DFT results

| formula | space group | system | theory | remark | result |
|---|---|---|---|---|---|
| scandium dioxide | No. 12 | (201) facet | DFT-r2SCAN | - | surface energy 1.07 J m⁻² |
| strontium cobalt vanadate | No. 110 | - | r²SCAN+U | - | net magnetic moment μ 0.00 μB per atom |
| Ca2PtO4 | P-62m | - | DFT-HSE06 | - | net magnetic moment μ 0.00 μB per atom |
| ordered ZnGa₁.₈₇₅Al₀.₁₂₅GeN₄ | No. 82 | - | r²SCANh | - | calculated band-gap energy (incl. SOC) 2.97 eV; crystallographic density Dx 6.06 g/cm3; decomposition energy ΔEd (compound minus competing phases) 8 meV per atom |
| Mg3SeS2 | Cc | (010) surface | DFT-r2SCAN | on (010), next to Mg and S | kinetic barrier to dissociation of surface-bound H₂ with the r2SCAN meta-GGA 1.38 eV; r2SCAN E_act for surface dissociation of H₂ (gas-phase initial state) 1.237 eV; dissociative chemisorption energy of H₂ with fragments on neighbouring sites at the r²SCAN level 0.87 eV; transition-state (TS) energy for H₂ splitting at the r2SCAN level 1.24 eV |
| CaPd₄Ga₆ | No. 187 | (303̄1) facet | DFT-r2SCAN | - | surface energy 1.03 J m⁻² |
| La₆MgCo₂ | No. 71 | (011) facet, spin-restricted | DFT-r2SCAN | - | surface energy 0.76 J m⁻² |
| Ag2HgSiTeSe3 | Cm | neutral Ag vacancy, Ag-rich | r²SCAN+rVV10 | - | defect formation enthalpy ΔHf 0.10 eV |
| Li₅Ni₃Ti₂O₁₀ | No. 2 | - | r²SCAN+U | - | formation enthalpy -2.26 eV per atom |
| La₂AuIn₃ | No. 25 | - | r²SCAN+rVV10 | - | V/N 26.8 A^3/atom |
| CrTi₁₅N₁₆ | No. 229 | - | DFT-PBEsol | - | formation enthalpy -1.83 eV per atom |
| MnB₁₁S₁₂O₅₄ | No. 1 | - | r²SCAN+rVV10 | - | elastic shear modulus 33 GPa; E-modulus 77 GPa |